We ran r2SCAN+rVV10 on ZnGaSbTe (R3m) and found that its density is 5.63 g/cm^3, its decomposition energy ΔEd (compound minus competing phases) is 25 meV/atom and its cohesive energy per atom is 2.85 eV per atom. When Zr3SeS5 (P31m, no. 157) is calculated with r2SCAN+rVV10, the density is 4.05 g/cm^3, the decomposition energy ΔEd (compound minus competing phases) is 1 meV/atom and the cohesive energy per atom is 5.76 eV per atom. When ScHf3C4 (Pm-3m, no. 221) is calculated with r2SCAN meta-GGA, the density is 10.43 g/cm^3, the decomposition energy ΔEd (compound minus competing phases) is 52 meV/atom, the cohesive energy per atom is 7.64 eV per atom and the Fermi-level density of states is 0.27 per eV per atom. When TlGe2PTe4 (Cmmm, no. 65) is calculated with r2SCAN meta-GGA, the density is 6.66 g/cm^3 and the cohesive energy per atom is 2.76 eV per atom. When MgBeH4 (I4_1/amd, no. 141) is calculated with r2SCAN+rVV10, the density is 1.27 g/cm^3, the decomposition energy ΔEd (compound minus competing phases) is 4 meV/atom and the cohesive energy per atom is 2.69 eV per atom. When Mg6B11N2 (R-3m, no. 166) is calculated with r2SCAN meta-GGA, the density is 2.58 g/cm^3, the decomposition energy ΔEd (compound minus competing phases) is 128 meV/atom, the cohesive energy per atom is 4.92 eV per atom and the Fermi-level density of states is 0.26 per eV per atom. We ran r2SCAN meta-GGA on Ta2VMn3 (P-3m1) and found that its density is 11.98 g/cm^3, its decomposition energy ΔEd (compound minus competing phases) is 73 meV/atom, its cohesive energy per atom is 5.13 eV per atom and its Fermi-level density of states is 0.24 per eV per atom. We ran DFT (PBEsol) on ZrNbC (P4/nmm) and found that its density is 7.42 g/cm^3, its decomposition energy ΔEd (compound minus competing phases) is 66 meV/atom and its Fermi-level density of states is 0.63 per eV per atom.